First-principles data

Task: estimate the PBE0-D3(BJ)/SMD//B3LYP-D4 result for the aqueous cleavage of the Si-O bond of Si(CH3)(OH)2-OSiH3 (a cluster model of a low-k organosilicate) by water (helped by F⁻) (3 further explicit waters, etchant at 1 mol/L, associative path) (remark: this method missed its lab check; the change with temperature is unreliable).
Answer: log10 of the Eyring rate per bond in s⁻¹ (80 °C, 1 mol/L of etchant) -1.9

Q: What does r2SCAN give for Zr replacing Si complexed with Zr replacing Si in alpha-quartz silica (space group P3221) (spin magnetic moments of 0 and 1 μB in charge states 0 and -1, respectively, metastable in charge state -1) (remark: the same atoms are lower as another defect; the pair isn't bound at some charges)?
A: The mass-weighted displacement ΔQ between the charge states (0/-1) is 6.30 amu^½ Å and the largest displacement of an atom between the charge states (0/-1) is 0.63 Å.

Q: What does PBEsol on r2SCAN geometries give for an additional iridium atom in the amorphous Sc2O3 matrix (charge state +2, EF at midgap, averaged over the lowest-energy site of each cell) (remark: not checked against measurements; a learned potential made the glass)?
A: The solution energy (against bulk Ir) is 3.07 eV and the solution energy (against a free Ir atom) is -5.30 eV.

Q: What does PBEsol ΔSCF on r2SCAN+rVV10 geometries give for a Cl atom (in Cl4Ta; bonded to Ta, and to Ru of the surface) of reacted TaCl5 (split into Cl4Ta (on Al and Ru) and Cl (on Al and Ru)) on pristine RuAl (110) facet (at a coverage of 1.00/nm²) (remark: not checked against measurements; other products may be lower)?
A: The core-level Cl 2p3/2 binding-energy shift (relative to Cl bonded to Ta in gaseous TaCl5, a mean over 5 such atoms, after adding the adsorbate-free surface's work function) is -2.27 eV.